First-principles data

a shorted capacitor of polar (Pca21) Hf0.5Zr0.5O2 (001) between Mo(110) electrodes, 8 cation planes thick, ordered alloy, bcc Mo strained to fit the film, abrupt single-domain model, polarization counted from cubic fluorite, with 1/2 O removed and 1/2 F added for each outermost cation at its top interface; PBEsol with a finer k-mesh on r²SCAN+rVV10 geometries (remark: not checked against measurements); energy of the up-polarized state relative to the down-polarized state: -0.15 J/m^2
a shorted capacitor of polar (Pca21) Hf0.5Zr0.5O2 (001) between Ti-ended TiN(111) electrodes, 8 cation planes thick, ordered alloy, rock-salt TiN strained to fit the film, abrupt single-domain model, polarization counted from cubic fluorite, with 1/6 O added for each outermost cation at its top interface; r²SCAN+rVV10 (remark: not checked against measurements); energy of the up-polarized state relative to the down-polarized state: 0.00 J/m^2; top-electrode voltage needed to cancel the built-in energy bias between the two polarities, to first order: 0.00 V
(0001)-oriented wurtzite Al0.67Sc0.33N between shorted (111)-oriented platinum electrodes, 8 cation planes thick, ordered alloy with zigzag chains of the rarer cation, fcc Pt strained to fit the film, abrupt single-domain model, with 1/3 N removed and 1/3 O added for each outermost cation at its top interface; PBEsol with a finer k-mesh on r²SCAN+rVV10 geometries (remark: not checked against measurements); energy of the up-polarized state relative to the down-polarized state: 0.00 J/m^2
short-circuited metal-ferroelectric-metal capacitor of P4mm PbTiO3(001) with SrO-terminated SrRuO3(001) as the metal, 17 cation planes thick, ending in TiO2, cubic perovskite SrRuO3 strained to fit the film, abrupt single-domain model, with Sn in place of all the outermost cations at its top interface; PBEsol with a finer k-mesh on r²SCAN+rVV10 geometries (remark: not checked against measurements); energy of the up-polarized state relative to the down-polarized state: 0.38 J/m^2
short-circuited Pt(001)/PbTiO3(001)/Pt(001) capacitor with a tetragonal P4mm film, 17 cation planes thick, ending in PbO, fcc Pt strained to fit the film, abrupt single-domain model, with Sr in place of all the outermost cations at its top interface; r²SCAN+rVV10 (remark: not checked against measurements); energy of the up-polarized state relative to the down-polarized state: 0.40 J/m^2